Simulation summary

MACE-MPA-0 (machine-learned potential) predicts that a (10-10)-oriented surface of trigonal Hf<sub>2</sub>ZrCN<sub>2</sub> (P-3m1, #164) (11.3 Å film) has a γ<sub>surf</sub> of 2.70 J m-2.
GGA-PBE gives a (100)-oriented surface of orthorhombic Ga<sub>2</sub>AlAs<sub>3</sub> (Imm2, #44) (4.0 Å film) (remark: doubtful: it includes the strain energy of another functional's geometry) a γ<sub>surf</sub> of 0.49 J m-2.
PBE+D3 predicts that a (11-20)-oriented surface of rhombohedral ordered HgSe<sub>0.5</sub>Te<sub>0.5</sub> (R3m, #160) (6.7 Å film) (remark: doubtful: it includes the strain energy of another functional's geometry) has a γ<sub>surf</sub> of 0.39 J m-2.
r²SCAN predicts that the (100) surface of CoPdGe (P4/nmm) (5.4 Å film) (remark: doubtful: it includes the strain energy of another functional's geometry) has a γ<sub>surf</sub> of 1.56 J m-2.
r²SCAN gives a (110)-oriented surface of cubic AgPdAl<sub>2</sub> (Fm-3m, #225) (8.9 Å film) (remark: doubtful: it includes the strain energy of another functional's geometry) a γ<sub>surf</sub> of 1.01 J m-2.
PET-OMat-S (machine-learned potential) predicts that a (100)-oriented surface of tetragonal CuIn<sub>2</sub>PS<sub>2</sub> (I-4m2, #119) (8.0 Å film) has a γ<sub>surf</sub> of 0.46 J m-2.
GGA-PBEsol gives a (11-20)-oriented surface of rhombohedral Zn<sub>2</sub>PI (R3m, #160) (4.0 Å film) a γ<sub>surf</sub> of 0.28 J m-2.
r2SCAN+rVV10 gives the (110) surface of PtNi3Al4 (P4/mmm) (8.2 Å film) (remark: doubtful: it includes the strain energy of another functional's geometry) a γ<sub>surf</sub> of 1.81 J m-2.
PET-OMAD-S (machine-learned potential) predicts that a (100)-oriented surface of orthorhombic GeTiO<sub>4</sub> (Cmmm, #65) (13.0 Å film) has a γ<sub>surf</sub> of 0.64 J m-2.
PET-OMAD-S (machine-learned potential) gives a (11-20)-oriented surface of trigonal SrAlGeH (P3m1, #156) (6.4 Å film) a γ<sub>surf</sub> of 0.97 J m-2.
WC predicts that a (11-20)-oriented Li3AgPCl surface (No. 160) (3.5 Å film) (remark: doubtful: it includes the strain energy of another functional's geometry) has a γ<sub>surf</sub> of 0.48 J m-2.
r2SCAN+rVV10 gives the (100) surface of CoPtGeSi (Pmn21) (8.7 Å film) (remark: doubtful: it includes the strain energy of another functional's geometry) a γ<sub>surf</sub> of 2.17 J m-2.
PET-OMat-S (machine-learned potential) predicts that a (100)-oriented surface of orthorhombic W<sub>3</sub>Ge<sub>2</sub>Si<sub>4</sub> (Fmm2, #42) (9.2 Å film) has a γ<sub>surf</sub> of 1.81 J m-2.
PET-OMat-S (machine-learned potential) predicts that the (11-20) surface of γ-MoC (P-6m2) (7.2 Å film) has a γ<sub>surf</sub> of 3.46 J m-2.
LDA predicts that a (001)-oriented surface of orthorhombic titanium monoselenide (Pnma, #62) (6.2 Å film) (remark: doubtful: it includes the strain energy of another functional's geometry) has a γ<sub>surf</sub> of 1.13 J m-2.
GGA-PBEsol gives the (100) surface of SrHfO3 (Pnma) (8.6 Å film) a γ<sub>surf</sub> of 1.40 J m-2.
PET-OMat-S (machine-learned potential) gives a (110)-oriented surface of CaF2-type cobalt disilicide (7.5 Å film) a γ<sub>surf</sub> of 1.62 J m-2.
GGA-PBE predicts that a (110)-oriented surface of full-Heusler TiAlRu<sub>2</sub> (8.5 Å film) (remark: doubtful: it includes the strain energy of another functional's geometry) has a γ<sub>surf</sub> of 2.27 J m-2.
PET-OMAD-S (machine-learned potential) predicts that a (11-20)-oriented surface of rhombohedral Si<sub>2</sub>CGe (R3m, #160) (8.4 Å film) (remark: doubtful: the cells may differ in a second way, such as a distortion that only some of them made, so their differences needn't come from the stated change) has a γ<sub>surf</sub> of 0.65 J m-2.
GGA-PBEsol gives a (001)-oriented surface of rock-salt lutetium monosulfide (Fm-3m, #225) (15.9 Å film) a γ<sub>surf</sub> of 0.67 J m-2.
rVV10 predicts that a (100)-oriented surface of orthorhombic TaVP<sub>2</sub> (Imm2, #44) (9.6 Å film) (remark: doubtful: it includes the strain energy of another functional's geometry) has a γ<sub>surf</sub> of 2.81 J m-2.
AM05 predicts that the (11-20) surface of YInTeSe (R3m) (6.3 Å film) (remark: doubtful: it includes the strain energy of another functional's geometry) has a γ<sub>surf</sub> of 0.57 J m-2.
EAM (force field) gives a (0001)-oriented surface of hcp ruthenium (P6<sub>3</sub>/mmc, #194) (17.2 Å film) a γ<sub>surf</sub> of 3.03 J m-2.
PW91 gives a (110)-oriented surface of bcc tantalum (7.0 Å film) (remark: doubtful: it includes the strain energy of another functional's geometry) a γ<sub>surf</sub> of 2.32 J m-2. When Ta (Im-3m) is measured, the mean surface energy is 2.5 J/m² (solid-vapor, at the melting point).